DFT results

Task: estimate the PBEsol+SOC result for a two-dimensional structure of TeO<sub>2</sub>.
Answer: valence band maximum below the vacuum level 6.1 eV

Q: What does GGA-PBE give for a two-dimensional structure of InSbTe<sub>3</sub> (remark: doubtful)?
A: The valence band maximum below the vacuum level is 4.8 eV.

Task: estimate the RPBE result for a sheet of GeBi2Se2Te2 (remark: doubtful).
Answer: valence band maximum below the vacuum level 4.7 eV

Task: estimate the HSE result for a two-dimensional structure of vanadium oxide (V<sub>2</sub>O<sub>5</sub>).
Answer: valence band maximum below the vacuum level 9.9 eV